Q: What does PBE disordered spins, mean field give for SrMn₂Si₂ in #139 (transition: Néel)?
A: The T_N^MFA (disordered-spin method) is 1105 K.

Q: What does r2SCAN+rVV10 give for NiZrI₆ in #146 (remark: the magnetic order is undecided)?
A: The net magnetic moment μ is 0.25 μ_B/atom.